Simulation summary

amorphous InGaZnO4 of low density (4.75 g/cm³), Ga atom (bonded to 4 O at 1.78 to 1.92 Å), defect-free, quenched sample 5 | r2SCAN with semicore states (remark: such values missed their lab check; a learned potential made the glass) | C_Q (e²qQ/h) of ⁷¹Ga -23.0 MHz